Calculated properties

Within LDA, SrPdNiSb2 (P4/nmm) (remark: doubtful: it includes the strain energy of another functional's geometry) is found to have an energy of formation of -0.6 eV/atom.
Au5Cu6Zn (Immm) was studied in PET-OMAD-S (machine-learned potential) (remark: without LO-TO splitting), where its top optical phonon equals 202 cm-1.